Simulation summary

## Ba2ScAgO4 (space group P4/mmm)
HSE06 hybrid DFT results
calculated smallest direct gap: 3.361 eV

## tetragonal Ba2 P1 (space group I4/mmm)
DFT-LDA results
near-Fermi-level density of states (DOS, window half-width ≈ 0.2 eV): 0.524 states/eV per atom

## cubic Al1 Ni1 Ru1 Ti1 (space group F-43m)
HISS results
remark: without LO-TO splitting
maximum zone-center phonon frequency (no LO-TO splitting): 335 cm-1

## cubic Cr1 Fe1 V2 (space group Fm-3m)
DFT-LDA results
near-Fermi-level density of states (DOS, window half-width ≈ 0.2 eV): 0.546 states/eV per atom
mean magnitude of the group velocity on the Fermi surface: 2.579 10⁵ m/s

## chalcopyrite CuAlSe2 (space group I-42d)
DFT (PBEsol) results
remark: doubtful
one-third of the trace of the high-frequency dielectric tensor: 8.362
long-wavelength refractive index n∞ averaged over polarisation directions: 2.892
measured: electronic permittivity = 6.3 (chalcopyrite, from refractive index squared), refractive index = 2.6 (chalcopyrite)

## BaSrPt2O6 (space group Amm2)
HSE06 hybrid DFT results
calculated smallest direct gap: 2.572 eV

## tetragonal Ga2 Mg1 N4 Pb1 (space group I-42m)
DFT-LDA results
formation energy per atom: -0.45 eV/atom

## tetragonal Al3 Ga1 Ge4 Mn4 (space group I4mm)
PET-OMat-S (machine-learned potential) results
formation energy per atom: -0.20 eV/atom